compound	system	theory	remark	shortest adsorbate-to-substrate C–Ru bond distance [Å]	shortest adsorbate-to-substrate I–Ru bond distance [Å]	length of the longest C-H bond within the adsorbed species [Å]	adsorbate C–C bond length [Å]	intra-adsorbate C–I bond length [Å]
CH2CH2I adsorbed on CH2CHCHCH2-precovered Ru(0001) with 2.0 CH2CHCHCH2 per nm²	surface cell area 1.02 nm²	rev-vdW-DF2	an adsorbed state may be short-lived	2.19	2.65	1.11	1.49	2.28